monoclinic ordered Hf$_{0.25}$Ti$_{0.5}$Zr$_{0.25}$S$_2$ (space group P2/m) by HSEsol => theoretical width of the largest electronic gap close to E$_F$ 0.726 eV, theoretical energy gap between occupied and unoccupied states 0.726 eV
B1 cesium iodide, Se substitutional on I, site fraction 1/16 by PBE (remark: doubtful: it includes the strain energy of another functional's geometry) => substitution energy 2.5 eV
ScCoTe (space group F-43m), (110) surface, 8.4 Å film by RPBE => E$_{vac}$ − E$_{CBM}$ 3.2 eV
trigonal Al$_3$PAsSb (space group P3m1) by rSCAN => theoretical direct gap E$_g$,dir 1.030 eV